Calculated properties

compound	space group	method	result
KWO2F3	Imma	r2SCAN shifted to the HSE06 gap	refractive index at 589 nm (along a) 1.77; refractive index at 589 nm (along b) 1.54; refractive index at 589 nm (along c) 1.65
Li2InSn	Pmmn	r2SCAN meta-GGA	field gradient's asymmetry (Sn) 0.79
Fe3Ir	Fm-3m	r2SCAN + SOC	orbital moments (spins along a, Ir) 0.079 μB
C10H9BrRu	P21/m	HSE06 hybrid DFT	computed band gap 5.12 eV
Mn2Pd9Zn	P4/mmm	r2SCAN meta-GGA	field gradient Vzz (Mn) -0.10 ×10²¹ V/m²; field gradient's asymmetry (Mn) 0.00; quadrupole coupling size (Mn) 0.795 MHz; highest NQR line (Mn) 0.238 MHz; field gradient Vzz (Zn) 0.06 ×10²¹ V/m²; field gradient's asymmetry (Zn) 0.00
LuNiC2	Amm2	r2SCAN meta-GGA	interband ε2 (3 eV) 8.1; interband ε2 (5 eV) 6.4
Sc2AlMoO6	R3	r2SCAN+U	mean Bader basin volume (Sc) 8.5 Å³; mean Bader basin volume (Al) 3.3 Å³; mean Bader basin volume (Mo) 12.3 Å³; mean Bader basin volume (O) 12.7 Å³
Sr2LaCu3O6	P4/mmm	r2SCAN meta-GGA	nearest neighbours (Cu–O) 1.79 Å; nearest neighbours (La–O) 2.51 Å; nearest neighbours (Sr–O) 2.74 Å
DyFe4Al8	I4/mmm	r2SCAN meta-GGA	net moment without 4f moments 7.03 μB per formula unit; magnetisation without 4f moments 0.43 T; spin polarisation at Fermi level percent without 4f moments -45
Sr2LuIrO6	P21/c	r2SCAN meta-GGA	elastic constant (C44) 62.2 GPa; elastic constant (C55) 57.3 GPa; elastic constant (C66) 85.9 GPa; elastic constant (C15) -4.6 GPa; elastic constant (C25) -2.4 GPa; elastic constant (C35) 5.6 GPa
ZnGa2Te2Se2	C2	r2SCAN+rVV10 shifted to the HSE06 gap	refractive index at long wavelengths 2.80; electronic permittivity 7.87; refractive index at 589 nm 3.18; birefringence at long wavelengths 0.072; birefringence at 589 nm 0.120; onset of direct absorption at 1 per μm 2.20 eV
CeZnPN	R-3m	r2SCAN meta-GGA	electrons per atom (filled shells, Ce 5d) 1.9; band centre from the valence band top (filled shells, Ce 5d) -3.13 eV; electrons per atom (filled shells, Ce 4f) 1.0; band centre from the valence band top (filled shells, Ce 4f) -1.46 eV; electrons per atom (filled shells, Zn 3d) 10; band centre from the valence band top (filled shells, Zn 3d) -7.10 eV
As5Se8	F-43m	r2SCAN+rVV10	electrons per atom (filled shells, As 4s) 1.9; band centre from the Fermi level (filled shells, As 4s) -10.94 eV; electrons per atom (filled shells, As 4p) 2.7; electrons per atom (filled shells, Se 4p) 4.3; band centre from the Fermi level (filled shells, Se 4p) -3.27 eV
Sc5ZrZn4	P4/mmm	r2SCAN meta-GGA	mean interband ε2 from 800 to 2500 nm 22
Sr4SbAsBr2	P2/m	r2SCAN+rVV10	formation energy -1.76 eV/atom
Mg2Mn3O8	P63mc	r2SCAN+U	mean Bader charge (Mg) 1.76 e; mean Bader charge (Mn) 2.01 e; mean Bader charge (O) -1.19 e